Formula; Space group; System; Theory; Remark; Result; observed
tetragonal PdNiLaAs2; I-4m2, #119; +0.5% (110) biaxial strain; PBEsol; -; relative change in the (110) interplanar spacing -0.539 %; -
orthorhombic V2NbSi6; C222, #21; -; PBEsol; without LO-TO splitting; highest Γ-point phonon frequency 434 cm⁻¹; -
monoclinic Zn2CdSeTe2; P2, #3; -1.2% strain applied along the [010] axis; LDA; -; "E_strained − E_unstrained 0.733 meV/atom; longitudinal stress in uniaxial tension (+) or compression (−) -0.789 GPa"; -
tetragonal SnAgBaNaS4; I-4, #82; pressurized to 3 GPa; r²SCAN+D3(BJ); -; V/N 24 Å³/atom; -
tetragonal ordered CsNa0.5Li0.5Se; P-4m2, #115; -; PBEsol; -; V/N 30 Å³/atom; -
rhombohedral silver aluminum sulfide; R-3m, #166; -; B1WC; -; calculated bandgap energy 2.6 eV; AgAlS2 (chalcopyrite, I-42d): band gap 3.13 eV
tetragonal FeAsSiO; P4mm, #99; -; r2SCAN; not the ground state; total magnetic moment per atom 0.0 μB per atom; -
tetragonal ordered In0.8Al0.2N; I-4m2, #119; -; HSE06; -; V/N 14 Å³/atom; -
Mg3Zn5Ge4; P-43m; -; PET-OMAD-S (machine-learned potential); -; maximum zone-centre vibrational frequency of the computational cell 264.0 cm⁻¹; -
chalcopyrite BeSiN2; I-42d; -1% biaxial strain in the (110) plane; r²SCANh; -; calculated smallest valence-to-conduction band gap at the same k-point 4.856 eV; -
tetragonal Hf2CO; I4_1/amd, #141; -; r2SCAN; -; "density 13.14 g cm⁻³; mean distance to the closest neighbouring atom 2.224 Å; cell parameter a 4.565 Å; unit cell dimension c 9.339 Å; mean O-site bond distance (CN = 6) 2.346 Å"; -
rhombohedral SnRh2Ba; R-3m, #166; -1.5% strain applied along the [0001] axis; PET-OMAD-S (machine-learned potential); without LO-TO splitting; highest Γ-point phonon frequency 216 cm⁻¹; -
tetragonal Co2IrTi; P4/mmm, #123; -; PET-OMat-S (machine-learned potential); -; "c44 160.7 GPa; Poisson's ratio (Voigt–Reuss–Hill average) 0.264; longitudinal wave speed cL in a polycrystal 5.609 km s⁻¹; vt (polycrystal) 3.174 km s⁻¹; Debye temperature from elastic wave velocities 452.7 K"; -
trigonal Mo3VN4; P-3m1, #164; -; r2SCAN; -; formation energy per atom -0.7 eV per atom; -
La4Zn4Ge2InSn; Imm2; -; HSE06; doubtful: the cell and its end members may not have kept one structure; excess enthalpy over a mechanical mixture of P-6m2 La2Zn2GeSn and P-6m2 La2Zn2GeIn 2.941 meV/atom; -
3R-WS2; R3m; at 1 GPa; rev-vdW-DF2; -; calculated bandgap energy 0.9 eV; WS2 (3R, R3m) at ambient pressure: optical gap 2.07 eV
CuAl; Pnma; on the lattice of AuAl; r2SCAN; without LO-TO splitting; highest Γ-point phonon frequency 250 cm⁻¹; -
InSn; P4/mmm; -; optB88-vdW; -; "DOS within ~0.2 eV of EF 0.558 states/eV per atom; average Fermi velocity 10.31 10⁵ m/s"; -
tetragonal Au2Mn; I4/mmm, #139; -; LDA (VWN); -; total magnetic moment per atom 1.3 μB per atom; saturation moment per atom 1.13 μB (tetragonal, in a saturating field, field-induced ferromagnetic state, fields up to 300 kOe, pulsed-field magnetization)
tetragonal ordered Mg0.5Hg0.5SnP2; I-4, #82; -; LDA; -; hole eff. mass (directional harmonic avg.) 0.176 m0; -
tetragonal VTa2; P4/nmm, #129; -; PET-OMat-S (machine-learned potential); -; V/N 17 Å³/atom; -
monoclinic Na3Fr2Cl5; C2/m, #12; -; PBEsol; -; calculated bandgap energy 4.3 eV; -
monoclinic ordered CsK0.5Rb0.5AuP; Pm, #6; pressurized to 8 GPa; r2SCAN; -; calculated smallest valence-to-conduction band gap at the same k-point 0.868 eV; -
monoclinic ordered Ba2Se0.5S2.5; Cm, #8; -; DD-PBE0; -; calculated bandgap energy 2.9 eV; -